{"compound": "MgCuO2", "space_group": "Pmn21", "system": "(100) slab, film thickness 5.0 Å", "method": "PBEsol", "average distance from each atom to its closest neighbor [Å]": 1.878, "vertical distance between the film's topmost and bottommost nuclei [Å]": 3.341, "shortest interatomic contact [Å]": 1.831}
{"compound": "MnP-type PdSi", "space_group": "Pnma", "system": "(001) slab, film thickness 18.3 Å", "method": "PBEsol", "average distance from each atom to its closest neighbor [Å]": 2.421, "vertical distance between the film's topmost and bottommost nuclei [Å]": 17.06, "shortest interatomic contact [Å]": 2.401}